1. Pm-3m FeCo(110) on P6/mmm ThNi2(10-10): r2SCAN+rVV10 ideal work of separation (W_sep) 4.56 J m⁻², shortest interfacial contact distance 2.32 Å, Φ(FeCo) − Φ(ThNi2) 0.287 eV
2. M'-type GdTaO4(001)/cubic Si(110): r2SCAN+rVV10 with HSE06 band edges (remark: 4f levels left out) valence band offset (GdTaO4 relative to Si) -3.47 eV, conduction band offset (GdTaO4 relative to Si) 1.01 eV
3. P-6m2 WN(0001) on F-43m InAs(111)A: r2SCAN+rVV10 with HSE06 band edges (remark: this method failed a lab check: a barrier's change between two metals on one substrate) electron injection barrier -0.131 eV, hole injection barrier 0.422 eV
4. film of orthorhombic Pd2B(010) on body-centered cubic W(100): r2SCAN+rVV10 ideal work of separation (W_sep) 4.39 J m⁻², shortest interfacial contact distance 2.28 Å, Φ(Pd2B) − Φ(W) 0.384 eV
5. film of α-Li2O(111) on rhombohedral Ga2O3(0001): r2SCAN+rVV10 ideal work of separation (W_sep) 1.65 J m⁻², shortest interfacial contact distance 1.89 Å, interface dipole potential step ΔV -1.89 eV
6. film of hexagonal close-packed Os(10-10) on hexagonal CrSi2(10-10): r2SCAN+rVV10 shortest interfacial contact distance 2.32 Å
7. bct In(101)/hexagonal CuScO2(10-10) interface: r2SCAN+rVV10 with HSE06 band edges (remark: this method failed a lab check: a barrier's change between two metals on one substrate) electron injection barrier 1.59 eV, hole injection barrier 2.06 eV
8. orthorhombic NiSi(011)/orthorhombic Ba3P4(010) interface: r2SCAN+rVV10 with HSE06 band edges (remark: this method failed a lab check: a barrier's change between two metals on one substrate) electron injection barrier 0.573 eV, hole injection barrier 0.497 eV
9. a-SiO2/a-HfO2 interface with Ta–Lu oxide interlayer (cation ratio 75:25): r2SCAN (remark: a learned potential made the glass) threshold voltage shift 0.035 V, additional thickness 3.11 Å, energy relative to the crystalline oxide, normalised per cation 0.155 eV
10. Im-3m W(100) on Ia-3 Mg3P2(110): r2SCAN+rVV10 (remark: this method failed a lab check: work of separation) ideal work of separation (W_sep) 3.00 J m⁻²
11. I4/mmm ZrAl3(001) on F-43m BeSe(110): r2SCAN+rVV10 shortest interfacial contact distance 2.56 Å, interface dipole potential step ΔV -0.110 eV
12. In0.0625Al0.875Ga0.0625N–Ga0.3125Al0.6875N heterointerface on AlN(0001): HSE06+SOC (remark: this method failed a lab check: barrier for holes) valence band offset (In0.0625Al0.875Ga0.0625N relative to Ga0.3125Al0.6875N) -0.0492 eV
13. film of AlB2-type ThNi2(10-11) on trigonal GeO2(10-10): r2SCAN+rVV10 shortest interfacial contact distance 2.07 Å, interface dipole potential step ΔV -1.59 eV
14. Re3Zr deposited on SiO2: r2SCAN (remark: a learned potential made the glass) effective work function (EWF) 3.81 eV, work function Φ of the detached electrode 3.42 eV, work of separation W_sep without relaxation 2.29 J m⁻²
15. monoclinic HfTe3(001)/orthorhombic NdBO3(011) interface: r2SCAN+rVV10 with HSE06 band edges (remark: this method failed a lab check: a barrier's change between two metals on one substrate; 4f levels left out) electron injection barrier 5.17 eV, hole injection barrier 1.26 eV
16. orthorhombic Ca2SnO4(010)/tetragonal K2HgO2(001): r2SCAN+rVV10 with HSE06 band edges valence band offset (Ca2SnO4 relative to K2HgO2) -0.991 eV, conduction band offset (Ca2SnO4 relative to K2HgO2) 0.197 eV